compound & symmetry & system & functional & result \\
\hline
Mg2Pb3S5 & R-3m & uniaxial strain ε = +2% along [1-100] & r²SCAN & average transverse strain -0.588 % \\
lithium hexachlorohafnate & R-3 & uniaxial strain ε = -1% along [11-20] & optB88-vdW & energy relative to the unstrained structure 0.328 meV/atom; tension-positive uniaxial stress -0.481 GPa \\